Calculated properties

DFT (r2SCAN) gives WSi₂O₇ (P4bm) a theoretical Eg of 3.7 eV.